Calculated properties

Formula; Space group; System; Method; Remark; Result; measured
ordered Mg₀.₅Cd₀.₅Se; P4̄m2; with the lattice vectors of MgCdS₂; HSE06; -; "calculated minimum direct band gap 2.831 eV; isotropic shear modulus μ (Hill approximation) 10.04 GPa; VRH Young's modulus 29.00 GPa; single-crystal elastic constant C11 106.7 GPa; single-crystal elastic constant C12 73.11 GPa; single-crystal elastic constant C13 84.06 GPa"; -
CuAuSn; R3̄m; -; PET-OMat-S (machine-learned potential); -; wavenumber of the lowest-lying optical phonon at the Brillouin zone centre (negative if imaginary) 27.12 1/cm; -
Ru6CuRhAl16; C2/m; +3% biaxial strain in the (001) plane, other dimensions held; BEEF-vdW; -; mean density of states in a window of roughly ±0.4 eV centred on EF 0.288 states/eV per atom; -
MoCo5; Cmmm; -; BEEF-vdW; -; volume per atom 12 Å3/atom; -
Cu₈Ru; I4/mmm; -; WC; -; mean density of states in a window of roughly ±0.2 eV centred on EF 0.661 states/eV per atom; -
ordered Ga₀.₆₂₅Al₀.₃₇₅Sb; R3m; -; PET-OMAD-S (machine-learned potential); -; E_form -0.1 eV/atom; -
Ti₇Te; Fm3̄m; under 6 GPa pressure; r2SCAN; -; mean density of states in a window of roughly ±0.2 eV centred on EF 1.217 states/eV per atom; -
Ta₂NiSi₃; Fmmm; -; LDA; -; mean density of states in a window of roughly ±0.4 eV centred on EF 0.487 states/eV per atom; -
Ca₂Pd₃AgGa₄; P4̄m2; (001) in-plane biaxial strain of -1%; PBEsol; -; "mean density of states in a window of roughly ±0.2 eV centred on EF 0.475 states/eV per atom; direction-averaged in-plane stress σip (positive for tension) -0.790 GPa"; -
MnFe₆Co; Pmm2; -; BEEF-vdW; -; "mean density of states in a window of roughly ±0.2 eV centred on EF 1.060 states/eV per atom; spin polarization ratio near the Fermi energy 21.66 %; largest on-site spin moment 2.671 Bohr magnetons"; -
YbFe2O4; R-3m; -; HSE06; "doubtful; 4f levels left out"; calculated VBM–CBM gap 1.5 eV; YbFe2O4 (R-3m): optical gap 0.1 eV (approximate, linear extrapolation of absorption coefficient, ~50 nm film on YSZ (111), optical absorption edge extrapolation)
ordered GeSe₀.₂₅Te₀.₇₅; Pm; +1.6% [100] uniaxial strain; GW (G0W0@HSE06); -; calculated VBM–CBM gap 0.2 eV; -
Au₅Li; P6̄2m; -; PET-OMat-S (machine-learned potential); -; "isotropic shear modulus μ (Hill approximation) 20.38 GPa; VRH Young's modulus 57.52 GPa; single-crystal elastic constant C11 137.6 GPa; single-crystal elastic constant C12 105.2 GPa; single-crystal elastic constant C13 83.49 GPa; single-crystal elastic constant C33 152.7 GPa"; -
Mo₃Co₂Cu₃; P6̄2m; -; r2SCAN; -; calculated VBM–CBM gap 0.0 eV; -
LaSc₂ZnN; P4/mmm; -; MACE-MPA-0 (machine-learned potential); -; volume per atom 20 Å3/atom; -
C₄H₈N₂O₂Se; P1̄; -; r²SCAN+D3(BJ); doubtful: the cell may not be fully relaxed; conduction-band effective mass 3.66 m_e; -
VNb₂WSe₈; Pmm2; -; OFR2; -; "mean density of states in a window of roughly ±0.4 eV centred on EF 0.397 states/eV per atom; largest on-site spin moment 1.251 Bohr magnetons"; -
Ta₆PdPt; Pm3̄; -; HSE06; -; mean density of states in a window of roughly ±0.2 eV centred on EF 0.702 states/eV per atom; -
D019 WCo₃; -; NM calculation; TM; doubtful: it includes the strain energy of another functional's geometry; E − E(FM start) 15.60 meV per Co atom; -
YCd₂; Cmcm; -; PBEsol; -; mean density of states in a window of roughly ±0.2 eV centred on EF 0.563 states/eV per atom; -
bismuth dioxide; C2/c; -; GW (G0W0@r²SCAN); -; calculated VBM–CBM gap 2.4 eV; optical gap 2.0 eV (monoclinic, powder, UV-Vis diffuse reflectance)
CdPb₄Se₅; I4/mmm; (110) in-plane biaxial strain of +1%; DD-PBE0; -; calculated minimum direct band gap 0.898 eV; -
Fe₂PtMn₂Ni₂; C2/m; -; PBEsol; -; magnetic moment per atom 1.9 μB per atom; -
ordered LaP₀.₈Sb₀.₂; C2/m; (001) in-plane biaxial strain of +1%; r2SCAN; -; mean density of states in a window of roughly ±0.2 eV centred on EF 0.085 states/eV per atom; -
Ca2TiGeO6; I4/m; -; GW (G0W0@PBEsol); -; "energy at which optical absorption first reaches 10 per micrometre 5.575 eV; optical reflectance for 589 nm light 11.90 %; real part of the complex refractive index at 589 nm 2.053; k at 589 nm 0.000; real part of the complex refractive index at 193 nm 2.114; k at 193 nm 1.306"; -
VZr₂S₃Se₃; R3; -; PBEsol+SOC; -; magnetic moment per atom 0.1 μB per atom; -
cesium sodium indium chloride; Fm3̄m; -; HSE06; doubtful; harmonic average of the effective mass of holes over crystal directions 1.743 m_e; -
Ti₂Ru₂CoCuAl₂; P4̄m2; -; r2SCAN; without LO-TO splitting; ω_max(Γ) 378 1/cm; -
W2MoGe6; C222; -; r2SCAN; -; calculated VBM–CBM gap 0.0 eV; -
Sr₂MgAg₄Ga₃; P4̄m2; -; MS0; -; mean density of states in a window of roughly ±0.2 eV centred on EF 0.491 states/eV per atom; -
C₅H₆O₂; P2₁/c; under 3 GPa pressure; B1WC; -; calculated minimum direct band gap 3.825 eV; -
HfMn₃Mg₈; P3m1; -; PBEsol+DMFT; -; calculated VBM–CBM gap 0.0 eV; -